Calculated properties

According to DFT (r2SCAN), Li2Si3B2O10 in C2 has an IR intensity ratio I_max(770–1250 cm⁻¹)/I_total(full spectrum) of 9 %, a maximum IR mode intensity (770–1250 cm⁻¹) of 1189 km/mol per formula unit and a total IR intensity per unit volume between 770 and 1250 cm⁻¹ of 60.74 km/mol per Å³.